At the r²SCAN level, the intrinsic I_1 fault on the (0001) plane in beryllium oxide (space group P63mc) (2% biaxial tensile strain in the plane) shows a normal displacement across the fault (positive for expansion) of 0.008 angstrom and a potential energy offset for electrons across the fault, cation-face side minus anion-face side of -0.166 eV. According to r²SCAN, the inversion boundary (IDB* model) with (10-10) boundary plane in cadmium sulfide (space group P63mc) (slid off the ideal structure parallel to the fault plane, biaxially compressed by 2% in that plane) has a normal displacement across the fault (positive for expansion) of 0.099 angstrom. At the r²SCAN level, the I2 stacking fault on (0001) in a random wurtzite Al0.833Y0.167N alloy (in the absence of segregation) (remark: one plane may not have kept its fault) shows an increase in separation across the fault, along the fault normal of 0.098 angstrom. At the r²SCAN level, an intrinsic (111) stacking fault in compositionally disordered zinc-blende Zn0.833Mg0.167Se (in the absence of segregation) shows an increase in separation across the fault, along the fault normal of 0.015 angstrom. At the r²SCAN level, the intrinsic I_1 fault on the (0001) plane in zinc oxide (space group P63mc) (ε_xx = ε_yy = −2%, with x and y in the plane) shows a normal displacement across the fault (positive for expansion) of 0.007 angstrom and a potential energy offset for electrons across the fault, cation-face side minus anion-face side of -0.055 eV. At the r²SCAN level, the coherent twin boundary on (111) in Au (space group Fm-3m) (under 2% tensile biaxial strain in the plane) (remark: rough) shows a normal displacement across the fault (positive for expansion) of 0.03 angstrom. According to r²SCAN, the deformation-type intrinsic stacking fault (I2) on (0001) in aluminum nitride (space group P63mc) (hole concentration 2×10²⁰ cm⁻³) has a normal displacement across the fault (positive for expansion) of 0.07 angstrom. At the r²SCAN level, the I1 stacking fault on (0001) in Os (space group P63/mmc) (remark: rough) shows a normal displacement across the fault (positive for expansion) of 0.04 angstrom. At the r²SCAN level, the I2 stacking fault on (0001) in Si (space group P63/mmc) shows a normal displacement across the fault (positive for expansion) of -0.051 angstrom. At the r²SCAN level, the intrinsic stacking fault on (111) in a random fcc Cu0.5Au0.5 alloy (without segregation) (remark: rough) shows an increase in separation across the fault, along the fault normal of 0.03 angstrom. According to r²SCAN, the ISF lying in the (111) plane of aluminum antimonide (space group F-43m) (2% biaxial tensile strain in the plane) has a normal displacement across the fault (positive for expansion) of 0.045 angstrom and a potential energy offset for electrons across the fault, cation-face side minus anion-face side of 0.013 eV. At the r²SCAN level, the coherent twin boundary with (111) as the twin plane in indium phosphide (space group F-43m) (rotation-type twin, free-carrier density 10×10²⁰ h⁺/cm³) shows a normal displacement across the fault (positive for expansion) of 0.012 angstrom. According to r²SCAN, the intrinsic I_1 fault on the (0001) plane in titanium (space group P63/mmc) (remark: rough) has a normal displacement across the fault (positive for expansion) of 0.05 angstrom. According to r²SCAN, the coherent twin boundary with (111) as the twin plane in indium antimonide (space group F-43m) (rotation twin, 2% biaxial tensile strain in the plane) has a normal displacement across the fault (positive for expansion) of 0.015 angstrom and a potential energy offset for electrons across the fault, cation-face side minus anion-face side of 0.008 eV. According to r²SCAN, the coherent twin boundary with (10-11) as the twin plane in hafnium (space group P63/mmc) (remark: rough) has a normal displacement across the fault (positive for expansion) of 0.09 angstrom. At the r²SCAN level, the coherent twin boundary with (111) as the twin plane in zinc telluride (space group F-43m) (rotation-type twin, free-carrier density 10×10²⁰ h⁺/cm³) shows a normal displacement across the fault (positive for expansion) of 0.021 angstrom. According to r²SCAN, the stacking fault on (110) in MoSi2 (space group I4/mmm) (with a shift of 1/4[1-11], under 3% compressive strain along the plane's normal, counting the work against that constant stress) (remark: rough) has a normal displacement across the fault (positive for expansion) of -0.09 angstrom. According to r²SCAN, the antiphase boundary on (100) in TiAl (space group P4/mmm) (with a shift of 1/2[011]) (remark: rough) has a normal displacement across the fault (positive for expansion) of 0.24 angstrom. According to r²SCAN, the superlattice intrinsic stacking fault on (111) in Al3Sc (space group Pm-3m) (with a shift of 1/3[-1-12], under 2% compressive biaxial strain in the plane) (remark: rough) has a normal displacement across the fault (positive for expansion) of -0.03 angstrom. At the r²SCAN level, the (0001) extrinsic stacking fault in zinc (space group P63/mmc) (remark: rough) shows a normal displacement across the fault (positive for expansion) of 0.02 angstrom. At the r²SCAN level, the coherent twin boundary on (111) in GaP (space group F-43m) (a rotation twin, under 2% tensile biaxial strain in the plane) shows a normal displacement across the fault (positive for expansion) of 0.021 angstrom and a potential energy offset for electrons across the fault, cation-face side minus anion-face side of 0.002 eV. According to r²SCAN, the intrinsic stacking fault on (111) in GaAs (space group F-43m) has a normal displacement across the fault (positive for expansion) of 0.033 angstrom and a potential energy offset for electrons across the fault, cation-face side minus anion-face side of -0.001 eV.